DFT results

| Formula | Theory | E$_{rel}$ (start = 0) [eV] |
|---|---|---|
| Si: silicon with 2 Si and 1 Sn added, structure 14bd44 | PBEsol | -0.61 |